Simulation summary

With phonons at Γ and the response to a field (r2SCAN+rVV10), we obtain for Bi2CdO2Se2 (P-4m2) (temperature: 900, bands: hse06, carriers: electrons, doping: 19) a total (electronic + ionic) dielectric constant passed to AMSET of 111.6 and an effective PO phonon energy ħω_PO of 28 meV. Calculations on InCrCl6 (C2) with r2SCAN yield a highest longitudinal piezoelectric charge constant of 2.4 pC/N, a largest e33 over all crystal orientations of 0.08 C/m2, a maximum e31,f of 0.11 C/m2, a hydrostatic piezoelectric strain constant of 1.2 pC/N, a lowest principal piezoelectric d coefficient (E ∥ polar axis) of -2.19 pC/N and a maximum shear-mode piezoelectric charge coefficient of 5.5 pC/N. With r2SCAN+rVV10, we obtain for Hg2BeTe3 (Cc) (temperature: 300) a κph ∥ c (300 K, BTE, r2SCAN) of 0.64 W/m-K and an increase in lattice thermal conductivity on isotopic purification at room temperature (dispersion-corrected r2SCAN) of 0.2 %. Calculations on zinc titanium vanadium nitride (ZnTi2VN2) (P63/mmc) with phonons alone in PBEsol, at 300 K yield an electron MFP at room temperature of 1.9 nm.